PBEsol+DMFT gives Zr2FePd (P4/mmm) a largest local d moment surviving at long times in the paramagnet of 0.816 Bohr magnetons, a largest instantaneous d-electron local moment of 1.888 Bohr magnetons and a quasi-particle mass in units of the bare band mass of 1.774.